DFT results

Compound	Symmetry	Case	Method	Remark	Result
TiNb	I4/mmm	neutral Ti-on-Nb antisite defect (site 2 of 2), 32-atom cell	r2SCAN+D3(BJ)	-	DOS within ~0.4 eV of E_F 1.504 states/eV per atom
NiNb2S6	C2/m	-	DFT-r2SCAN	-	DOS within ~0.4 eV of E_F 0.154 states/eV per atom
Pd8In	I4/mmm	-	LAK	-	DOS within ~0.4 eV of E_F 1.018 states/eV per atom
Sc5Ru	P-1	-	HISS	-	DOS within ~0.4 eV of E_F 0.742 states/eV per atom
Ni12AgSn3	P4/mmm	substitutional Co impurity at the Ni site (site 1 of 5), 4.17% Co	DFT-PBEsol	-	DOS within ~0.4 eV of E_F 1.072 states/eV per atom; DOS spin polarization near E_F -25.07 %; total magnetization of the cell 5.418 Bohr magnetons; highest spin moment of any atom 1.797 Bohr magnetons
TaMoS3Se	R3m	substitutional Te impurity at the Se site, 1 in 4	OFR2	-	DOS within ~0.4 eV of E_F 0.381 states/eV per atom
BaRh3Ge2	P6/mmm	-	r2SCAN+SOC	-	DOS within ~0.4 eV of E_F 0.345 states/eV per atom
PtTiNb2S8	P3m1	W substituting for Nb (site 2 of 2), 1 in 8	EV93	-	DOS within ~0.4 eV of E_F 0.357 states/eV per atom
MgScPtCu	F-43m	Ga substituting for Pt, 1 in 8	DFT-r2SCAN	-	DOS within ~0.4 eV of E_F 0.481 states/eV per atom
TaS2	R-3m	-	BEEF-vdW	-	DOS within ~0.4 eV of E_F 0.455 states/eV per atom
ScCu2Al3	P6/mmm	substitutional Hf impurity at the Sc site, 16.7% Hf	DFT-r2SCAN	-	DOS within ~0.4 eV of E_F 0.299 states/eV per atom
Ba2Pd6SnP	R-3m	neutral Sn-on-Pd antisite defect, 30-atom cell	DFT-r2SCAN	doubtful: the average over energy may be far from the value at the Fermi level itself, and can even change the other way	DOS within ~0.4 eV of E_F 0.388 states/eV per atom
Ce2Pd4CuGa3	P-4m2	-	MS0	doubtful: the cells may be in different spin or electronic states, so their differences needn't come from the stated change	DOS within ~0.4 eV of E_F 0.990 states/eV per atom; DOS spin polarization near E_F 48.37 %; highest spin moment of any atom 0.825 Bohr magnetons
CaNi4O8	R-3m	-	DFT (LDA)	-	DOS within ~0.4 eV of E_F 0.666 states/eV per atom; DOS spin polarization near E_F 31.97 %; highest spin moment of any atom 1.029 Bohr magnetons
Sr3AlO	Pm-3m	substitutional N impurity at the O site, 1 in 8	SCAN	-	DOS within ~0.4 eV of E_F 0.689 states/eV per atom
Pt2ZnSi2	C2/m	Ge substituting for Si, 25% Ge	DFT-HSE06	-	DOS within ~0.4 eV of E_F 0.226 states/eV per atom
SnSi3	P3m1	neutral vacancy on the Sn sublattice (site 2 of 3), 36-atom cell	DFT-PBEsol	-	DOS within ~0.4 eV of E_F 0.193 states/eV per atom
TiTaNb2Co8	P-4m2	neutral Ta-on-Nb antisite defect, 24-atom cell	BEEF-vdW	-	DOS within ~0.4 eV of E_F 1.559 states/eV per atom; DOS spin polarization near E_F -13.62 %; total magnetization of the cell 6.415 Bohr magnetons; highest spin moment of any atom 0.530 Bohr magnetons
Au2Zn3	P-3m1	substitutional Pd impurity at the Au site, 1 in 18	DFT (LDA)	-	DOS within ~0.4 eV of E_F 0.337 states/eV per atom
La6CoZn2	P-62m	substitutional Au impurity at the Zn site, 1 in 6	r2SCAN+SOC	-	DOS within ~0.4 eV of E_F 1.139 states/eV per atom
TaWMoSe6	Cm	neutral vacancy on the Se sublattice (site 4 of 6), 27-atom cell	DFT-r2SCAN	-	DOS within ~0.4 eV of E_F 0.366 states/eV per atom
Mn2Ni	Pnma	neutral vacancy on the Mn sublattice (site 1 of 2), 24-atom cell	DFT-r2SCAN	-	DOS within ~0.4 eV of E_F 0.905 states/eV per atom; DOS spin polarization near E_F -2.00 %; total magnetization of the cell 56.12 Bohr magnetons; highest spin moment of any atom 3.532 Bohr magnetons
Mo2CrRuN4	P3m1	neutral Cr-on-Mo antisite defect (site 2 of 2), 32-atom cell	DFT-HSE06	-	DOS within ~0.4 eV of E_F 0.437 states/eV per atom
Sr2Pd3	C2/c	substitutional Ca impurity at the Sr site, 1 in 12	DFT-PBEsol	-	DOS within ~0.4 eV of E_F 0.325 states/eV per atom
MnCo2Ni2Pt3	Cm	-	DFT-r2SCAN	-	DOS within ~0.4 eV of E_F 0.758 states/eV per atom; DOS spin polarization near E_F -55.74 %; highest spin moment of any atom 3.871 Bohr magnetons; excess enthalpy over a mechanical mixture of Fmm2 MnCo2Ni5 and Fmm2 MnCo2Pt5 -30.62 meV/atom
Nb3Mo	Fm-3m	substitutional Mn impurity at the Mo site, 1 in 8	r2SCAN+rVV10	-	DOS within ~0.4 eV of E_F 1.032 states/eV per atom
Mn2FeGaC	P4/mmm	neutral Fe-on-Ga antisite defect, 30-atom cell	EV93	-	DOS within ~0.4 eV of E_F 0.774 states/eV per atom; DOS spin polarization near E_F -17.54 %; total magnetization of the cell 48.18 Bohr magnetons; highest spin moment of any atom 3.016 Bohr magnetons
SrMg6Al2	P4/mmm	neutral B interstitial, 72-atom cell	DFT-HSE06	-	DOS within ~0.4 eV of E_F 0.358 states/eV per atom
Pb2HgSnTe2Se2	P2/m	-	DFT (LDA)	-	DOS within ~0.4 eV of E_F 0.274 states/eV per atom
Cu3CoSe4	P-43m	-	TM	-	DOS within ~0.4 eV of E_F 0.712 states/eV per atom; DOS spin polarization near E_F 11.62 %; highest spin moment of any atom 1.420 Bohr magnetons
Ti2C	Fd-3m	Ba substituting for Ti, 3.12% Ba	DFT-r2SCAN	-	DOS within ~0.4 eV of E_F 0.526 states/eV per atom
TaNb6C3N4	Cm	neutral Ta-on-Nb antisite defect (site 6 of 6), 42-atom cell	DFT-HSE06	-	DOS within ~0.4 eV of E_F 0.380 states/eV per atom